{"formula": "Si(111), with one H on each top Si atom", "case": "etch step (*Si)3Si• + ClF3(g) → (*Si)3SiF + ClF2(g) (the dangling bond taking F from ClF3), 1.15 nm² cell", "xc": "r²SCAN+rVV10", "remark": "its k-points omit Γ, so the gap may be too wide", "slab HOMO energy vs. vacuum before the reaction step [eV]": -5.06, "position of the slab's lowest empty level prior to reaction, with the vacuum level set to zero [eV]": -3.96}
{"formula": "α-quartz SiO₂(0001) at a coverage of 9.7 F nm⁻²", "case": "etch step (*O)2SiF2 + HF(g) + HF(g) → (*O)SiF3 + *OH + HF(g) (HF breaking the Si-O back bond, with a second HF as the proton's relay), A_cell = 1.44 nm²", "xc": "r²SCAN+rVV10", "remark": "one edge is a state of the slab's back", "slab HOMO energy vs. vacuum before the reaction step [eV]": -9.36, "position of the slab's lowest empty level prior to reaction, with the vacuum level set to zero [eV]": -2.79, "top of the slab's occupied states relative to vacuum at the end of the step, with any evolved gas removed [eV]": -9.41, "vacuum-referenced energy of the slab's lowest unoccupied state after reaction and desorption of any volatile product [eV]": -2.85}